At the r2SCAN level, NaSrLaZn3O6 in P1 shows a net magnetization of 0.00 μB/atom.

According to r²SCAN+rVV10, Na2BaPdV2O8 in P-1 has a net magnetization of 0.00 μB/atom.

According to r²SCAN+rVV10, BaMo2O6 in Fm-3m has a net magnetization of 0.00 μB/atom.

At the r2SCAN level, Y4TaN5 in I4/m shows a net magnetization of 0.00 μB/atom.

According to r²SCAN+rVV10, Cs2Cd7SnSe10 in C2/c has a net magnetization of 0.00 μB/atom.

At the r2SCAN level, MnFeNi2B4 in Pm shows a net magnetization of 0.00 μB/atom.

At the r2SCAN level, CuB4S5 in C2/m shows a net magnetization of 0.00 μB/atom.

According to HSE06, Cs2SnTe3 in P-1 has a net magnetization of 0.00 μB/atom.

According to PBE0, NaScTi2O6 in P312 has a net magnetization of 0.00 μB/atom.

At the r2SCAN level, HfZrO in P31m shows a net magnetization of 0.00 μB/atom.

At the r²SCAN+rVV10 level, CdIn4P4Se in R3m shows a net magnetization of 0.00 μB/atom.

At the r2SCAN level, WO3 in R3c shows a net magnetization of 0.00 μB/atom.

At the HSE06+D3 level, CdI in P63/mmc shows a net magnetization of 0.00 μB/atom.

According to r²SCAN+rVV10, Ga2GeTe4 in I4 has a net magnetization of 0.00 μB/atom.

At the r²SCANh level, InO in I4/mmm shows a net magnetization of 0.00 μB/atom.

At the r²SCAN+rVV10 level, ZrS3 in P21/m shows a net magnetization of 0.00 μB/atom.

At the r²SCANh level, SiN in Pbca shows a net magnetization of 0.00 μB/atom.

According to r²SCAN+rVV10, LiZnTiWO6 in R3 has a net magnetization of 0.10 μB/atom.

At the r²SCAN+rVV10 level, FeRhO2(OH)2 in R3m shows a net magnetization of 0.00 μB/atom.

At the r2SCAN level, Ta3Nb3V2Ir8Ge8 in Pmm2 shows a net magnetization of 0.00 μB/atom.

According to r²SCAN+rVV10, HgGa2Te2 in P-3m1 has a net magnetization of 0.00 μB/atom.

According to r²SCAN+rVV10, Sn2SbTe2 in R3m has a net magnetization of 0.00 μB/atom.

At the r2SCAN level, Cs2Bi2V2MoO12 in Cc shows a net magnetization of 0.00 μB/atom.

According to r2SCAN, LuCuZnAsP in P3m1 has a net magnetization of 0.00 μB/atom.

At the r2SCAN level, Li2GaAlSi2 in P-4m2 shows a net magnetization of 0.00 μB/atom.

According to r2SCAN, Zr2Al5Si in P-4m2 has a net magnetization of 0.00 μB/atom.

According to r2SCAN, Cs2SmReN4 in Pc (remark: 4f moments left out) has a net magnetization of 0.00 μB/atom.

At the r²SCAN+U level, double perovskite Pr2CoTiO6 (remark: 4f moments left out) shows a net magnetization of 0.00 μB/atom.

According to r²SCAN+rVV10, AgAuAs2Te2 in P-1 has a net magnetization of 0.00 μB/atom.

According to r2SCAN, BaCeO3 in R-3 has a net magnetization of 0.00 μB/atom.

Measurements on CrTe (P63/mmc) find a saturation moment per atom of 1.2 μB (extrapolated to 0 K). At the r2SCAN level, rock-salt CrTe shows a net magnetization of 2.00 μB/atom.

At the r2SCAN level, HfTiSi in Fmmm shows a net magnetization of 0.00 μB/atom.